First-principles data

Q: What does DFT (r2SCAN) give for CaLaIr$_2$Zn in Imm2?
A: The reflection dip wavelength λ$_{dip}$ is 420 nm and the dip reflectance is 42 %.

Task: estimate the DFT (r2SCAN) result for Sr$_2$Ga$_7$Sn in P$\bar{4}$m2.
Answer: reflection dip wavelength λ$_{dip}$ 540 nm and dip reflectance 58 %

Task: estimate the DFT (r2SCAN) result for Zn$_4$Ga in R$\bar{3}$m.
Answer: reflection dip wavelength λ$_{dip}$ 520 nm and dip reflectance 79 %

Task: estimate the DFT (r2SCAN) result for Ba$_2$Pd$_6$SiAs in R$\bar{3}$m.
Answer: reflection dip wavelength λ$_{dip}$ 660 nm and dip reflectance 43 %

Task: estimate the DFT (r2SCAN) result for Sc$_4$IrAg in F$\bar{4}$3m.
Answer: reflection dip wavelength λ$_{dip}$ 420 nm and dip reflectance 42 %

Task: estimate the r2SCAN+U result for SrFeOsO$_6$ in P312.
Answer: reflection dip wavelength λ$_{dip}$ 660 nm and dip reflectance 19 %

Q: What does DFT (r2SCAN) give for rock-salt TaC in Fm-3m?
A: The reflection dip wavelength λ$_{dip}$ is 400 nm and the dip reflectance is 27 %.

Task: estimate the DFT (r2SCAN) result for Y$_3$NS$_2$ in P$\bar{3}$m1.
Answer: reflection dip wavelength λ$_{dip}$ 460 nm and dip reflectance 5 %

Task: estimate the r2SCAN+rVV10 result for ZnGaSb2 in I-42d.
Answer: reflection dip wavelength λ$_{dip}$ 620 nm and dip reflectance 12 %

Q: What does DFT (r2SCAN) give for PdGaGe in F-43m?
A: The reflection dip wavelength λ$_{dip}$ is 650 nm and the dip reflectance is 52 %.

Q: What does DFT (r2SCAN) give for Ca$_2$AgAu in P2$_1$/m?
A: The reflection dip wavelength λ$_{dip}$ is 490 nm and the dip reflectance is 55 %.

Task: estimate the DFT (r2SCAN) result for PtSnP in P21/c.
Answer: reflection dip wavelength λ$_{dip}$ 720 nm and dip reflectance 47 %

Task: estimate the DFT (r2SCAN) result for Ca$_2$LaZn$_2$ in P4/mbm.
Answer: reflection dip wavelength λ$_{dip}$ 740 nm and dip reflectance 59 %

Task: estimate the DFT (r2SCAN) result for MgRh$_2$Ga$_3$ in Cmmm.
Answer: reflection dip wavelength λ$_{dip}$ 460 nm and dip reflectance 29 %

Task: estimate the DFT (r2SCAN) result for nickel trialuminide (NiAl$_3$) in Cmcm.
Answer: reflection dip wavelength λ$_{dip}$ 510 nm and dip reflectance 58 %

Task: estimate the DFT (r2SCAN) result for Ba$_2$CuAl$_4$Si$_3$ in P$\bar{4}$m2.
Answer: reflection dip wavelength λ$_{dip}$ 560 nm and dip reflectance 52 %